Computed values

Task: estimate the r²SCAN result for the magnesium platinum niobium oxide MgPtNbO6 [P42nm].
Answer: calculated electronic band gap 0.0 eV

Task: estimate the HSE result for C9H7ClO2 [P21/c].
Answer: calculated electronic band gap 5.8 eV

Q: What does HSE give for Cl1 Cu6 Dy1 O8 [Fm-3m] (remark: 4f levels left out)?
A: The calculated electronic band gap is 0.0 eV.

Q: What does r²SCAN give for CaAuGe [Pnma]?
A: The calculated electronic band gap is 0.0 eV.

Task: estimate the HSE result for the thallium barium tin selenide Tl2BaSnSe4 [I-42m].
Answer: calculated electronic band gap 1.4 eV

Q: What does HSE give for B1 Li1 Se2 [I-42d]?
A: The calculated electronic band gap is 2.8 eV.

Q: What does HSE give for the calcium actinium technetium nitride CaAcTcN4 [P21/m]?
A: The calculated electronic band gap is 2.5 eV.

Task: estimate the HSE result for Ba3Mn2S6 [I4/mmm].
Answer: calculated electronic band gap 0.0 eV

Task: estimate the r2SCAN+rVV10 result for Au2 Se4 Si1 Sr1 [I222].
Answer: calculated electronic band gap 0.9 eV

Q: What does r2SCAN+rVV10 give for the thallium silver strontium bromide TlAgSr2Br6 [R3]?
A: The calculated electronic band gap is 3.6 eV.

Q: What does HSE give for the sodium scandium plutonium oxide Na2ScPuO6 [R-3]?
A: The calculated electronic band gap is 3.1 eV.

Q: What does HSE give for the silver copper fluoride Ag7CuF12 [R-3]?
A: The calculated electronic band gap is 0.0 eV.

Task: estimate the HSE result for NaLi2VBr6 [R3].
Answer: calculated electronic band gap 2.5 eV

Task: estimate the r2SCAN+rVV10 result for the lanthanum palladium selenide La6PdSe5 [C2/m].
Answer: calculated electronic band gap 0.0 eV

Task: estimate the r²SCAN result for the Ni-Pt-Cu compound Ni3Pt2Cu3 [Pmmm].
Answer: calculated electronic band gap 0.0 eV

Q: What does HSE give for the sodium copper cobalt oxide NaCuCoO4 [P2/m]?
A: The calculated electronic band gap is 0.2 eV.